{"formula": "YScAlN3", "sg": "P3m1", "case": "+2% uniaxial strain along [0001], other dimensions held", "xc": "PET-OMat-S (machine-learned potential)", "strain energy Es [meV per atom]": 5.678, "applied uniaxial stress (σ > 0 for tension) [GPa]": 7.792}
{"formula": "ScInAl2N4", "sg": "P2/m", "case": "+2% biaxial strain in the (001) plane", "xc": "OFR2", "strain energy Es [meV per atom]": 12.54, "mean in-plane stress σ∥ (positive = tensile) [GPa]": 9.844}
{"formula": "KNa2BiBr6", "sg": "R3", "case": "biaxial ε∥ = +0.8%, (0001) plane", "xc": "GGA-PBEsol", "strain energy Es [meV per atom]": 0.292, "mean in-plane stress σ∥ (positive = tensile) [GPa]": 0.175}
{"formula": "GaAl2N3", "sg": "P6_3mc", "case": "biaxial ε∥ = +1%, (0001) plane", "xc": "GGA-PBEsol", "strain energy Es [meV per atom]": 2.865, "mean in-plane stress σ∥ (positive = tensile) [GPa]": 4.323}
{"formula": "Sr4Ti3O10", "sg": "I4/mmm", "case": "biaxial ε∥ = -1%, (001) plane", "xc": "PET-OMAD-S (machine-learned potential)", "strain energy Es [meV per atom]": 2.514, "mean in-plane stress σ∥ (positive = tensile) [GPa]": -3.313}
{"formula": "BSeCl", "sg": "Amm2", "case": "+2% uniaxial strain along [010], other dimensions held", "xc": "rVV10", "strain energy Es [meV per atom]": 0.517, "applied uniaxial stress (σ > 0 for tension) [GPa]": 0.334}
{"formula": "AsSeCl", "sg": "P3m1", "case": "biaxial ε∥ = +1.5%, (0001) plane", "xc": "r²SCAN+D3(BJ)", "strain energy Es [meV per atom]": 3.547, "mean in-plane stress σ∥ (positive = tensile) [GPa]": 1.540}
{"formula": "4H-SiC", "case": "biaxial ε∥ = -0.5%, (11-20) plane", "xc": "MEAM (force field)", "strain energy Es [meV per atom]": 0.807, "mean in-plane stress σ∥ (positive = tensile) [GPa]": -2.508}
{"formula": "Ba2SrPbSe4", "sg": "P2/m", "case": "biaxially strained by +2.25% in the (001) plane, cell otherwise fixed", "xc": "PET-OMat-S (machine-learned potential)", "strain energy Es [meV per atom]": 8.964, "mean in-plane stress σ∥ (positive = tensile) [GPa]": 1.802}
{"formula": "Mg5S4Te", "sg": "I-4m2", "case": "biaxially strained by +2.25% in the (001) plane, cell otherwise fixed", "xc": "r²SCAN", "strain energy Es [meV per atom]": 8.818, "mean in-plane stress σ∥ (positive = tensile) [GPa]": 2.439}
{"formula": "Li2CdI4", "sg": "P-42m", "case": "biaxial ε∥ = +1.2%, (001) plane", "xc": "GGA-PBEsol", "strain energy Es [meV per atom]": 0.251, "mean in-plane stress σ∥ (positive = tensile) [GPa]": 0.107}
{"formula": "A15 V3Pt", "sg": "Pm-3n", "case": "+1.5% [110] uniaxial strain, lateral dimensions fixed", "xc": "MEAM (force field)", "strain energy Es [meV per atom]": 2.760, "applied uniaxial stress (σ > 0 for tension) [GPa]": 4.140}
{"formula": "α-ZnP2", "sg": "P43212", "case": "-1.5% uniaxial strain along [001]", "xc": "GGA-PBEsol", "strain energy Es [meV per atom]": 1.398, "applied uniaxial stress (σ > 0 for tension) [GPa]": -1.529}
{"formula": "orthorhombic GeSe", "case": "uniaxially strained by +0.5% along [010]", "xc": "rVV10", "strain energy Es [meV per atom]": 0.083, "applied uniaxial stress (σ > 0 for tension) [GPa]": 0.213}
{"formula": "Si7C", "sg": "Pmm2", "case": "uniaxially strained by -1.2% along [010]", "xc": "GFN1-xTB (tight binding)", "strain energy Es [meV per atom]": 1.304, "applied uniaxial stress (σ > 0 for tension) [GPa]": -1.852}
{"formula": "FeAsTe", "sg": "P2_1/c", "case": "uniaxially strained by -1% along [010]", "xc": "GGA-PBEsol", "strain energy Es [meV per atom]": 1.654, "applied uniaxial stress (σ > 0 for tension) [GPa]": -3.063}
{"formula": "Sr2HfO4", "sg": "Pbam", "case": "biaxially strained by +3% in the (001) plane, cell otherwise fixed", "xc": "GGA-PBEsol", "strain energy Es [meV per atom]": 21.21, "mean in-plane stress σ∥ (positive = tensile) [GPa]": 7.192}
{"formula": "InGaN2", "sg": "P-4m2", "case": "biaxially strained by +2% in the (100) plane, cell otherwise fixed", "xc": "GFN1-xTB (tight binding)", "strain energy Es [meV per atom]": 7.145, "mean in-plane stress σ∥ (positive = tensile) [GPa]": 3.735}
{"formula": "NbCoGa2", "sg": "P4/mmm", "case": "-3% [100] uniaxial strain, lateral dimensions fixed", "xc": "HSE12s", "remark": "doubtful", "strain energy Es [meV per atom]": 7.526, "applied uniaxial stress (σ > 0 for tension) [GPa]": -4.673}
{"formula": "Ga3AlP2As2", "sg": "Fmm2", "case": "+1.8% shear strain between [010] and [001]", "xc": "r²SCAN", "strain energy Es [meV per atom]": 1.411, "shear stress τ [GPa]": 1.167}
{"formula": "In2GaAlN4", "sg": "P-42m", "case": "-1% biaxial strain in the (001) plane", "xc": "PET-OMat-S (machine-learned potential)", "strain energy Es [meV per atom]": 1.735, "mean in-plane stress σ∥ (positive = tensile) [GPa]": -2.075}
{"formula": "trirutile ZnTa2O6", "case": "uniaxially strained by -3% along [001]", "xc": "GGA-PBEsol", "strain energy Es [meV per atom]": 9.244, "applied uniaxial stress (σ > 0 for tension) [GPa]": -8.722}
{"formula": "Rb2TeO3", "sg": "P321", "case": "-1.5% biaxial strain in the (0001) plane", "xc": "r²SCAN-L", "strain energy Es [meV per atom]": 2.355, "mean in-plane stress σ∥ (positive = tensile) [GPa]": -0.911}
{"formula": "InAl3N2As2", "sg": "P3m1", "case": "biaxial ε∥ = +0.5%, (11-20) plane", "xc": "PET-OMAD-S (machine-learned potential)", "strain energy Es [meV per atom]": 0.372, "mean in-plane stress σ∥ (positive = tensile) [GPa]": 0.677}